Q: What does r²SCAN+rVV10 give for single Pb atom on freestanding GaSe monolayer with one Se vacancy in the top Se layer (binding site reached from above the sheet)?
A: The net atomic charge of Pb from Bader analysis is 0.21 e, the atomic moment of lead by Hirshfeld analysis is 0.71 μ_B, the total magnetisation is 2 μ_B and the shortest Pb-Ga distance is 2.89 angstrom.